Computed values

r2SCAN with HSE06 band edges run on tetragonal Ga₂SiSe [I4̄2d, #122], B_Si center, in the growth regime where the defect forms most readily finished: formation energy (E_F = E_g/2) = 0.66 eV
HSE06 run on PtSnTe [P213], (210) surface, ending in Te over Pt, from the bulk band edges finished: E_vac − E_VBM = 4.97 eV
HSE06 run on trigonal bismuth indium sulfide Bi₄In₂S₉ [P3̄c1, #165], Sn_Bi center, Wyckoff position 4d (1/3, 2/3, 0.02) finished: transition level (+/−) above E_v = 0.64 eV, transition level (+/−) below E_c = 0.61 eV
r2SCAN with HSE06 band edges run on Ba3MgSb2O9 [P63/mmc], La on Ba's site, site 2b at 0 0 0.25 finished: unpaired-spin count for q = +1 = 0.00, unpaired-spin count for q = 0 = 1, unpaired-spin count for q = -1 = 0.00
HSE06 run on RbMnF4·H2O [C2/c], (11-1) surface, ending in H over Rb, from the bulk band edges finished: E_vac − E_CBM = 2.75 eV
r2SCAN with HSE06 band edges run on orthorhombic perovskite ScAlO₃, Al_Sc center, in the growth regime where the defect forms most readily (remark: further charges may be stable) finished: formation energy (E_F = E_g/2) = 1.12 eV
r2SCAN with HSE06 band edges run on rhombohedral strontium indium rhodium oxide Sr₃InRhO₆ [R3̄c, #167], F_O center, in the growth regime where the defect forms most readily (remark: further charges may be stable) finished: formation energy (E_F = E_g/2) = 1.50 eV
r2SCAN run on orthorhombic Ca-Rh-In compound CaRhIn(100) [Pnma, #62], terminated by Ca over In finished: γ_surf = 1.00 J/m²
HSE06 run on ZnSiₓGe₁₋ₓN₂ (x = 0.375) [Pna2₁, #33], randomly mixed alloy finished: calculated E_g (with SOC) = 3.90 eV, calculated bandgap bowing coefficient b = 0.32 eV
r2SCAN run on Y2Co12P7 [P-6] finished: volume = 11.9 A^3/atom
r2SCAN with HSE06 band edges run on tetragonal copper magnesium oxide Cu₂MgO₄ [I4₁/a, #88], Cuᵢ center (remark: further charges may be stable) finished: zero-phonon line for hole capture in charge state +1 = 1.29 eV, reorganization energy for hole capture by the q = +1 defect = 0.22 eV, mean energy of the phonons coupled to hole capture by a centre of charge +1 = 36 meV, lower limit of the Huang-Rhys parameter for hole capture at q = +1 = 6.0, classical hole capture barrier (q = +1) = 1.31 eV, luminescence band maximum for radiative capture of a hole by the defect with charge +1 = 1.07 eV
HSE06 run on MgZnSe2 [Pmn21], Al on Zn's site finished: donor level (+/0) above E_v = 2.97 eV, donor ionization energy (+/0) = 0.04 eV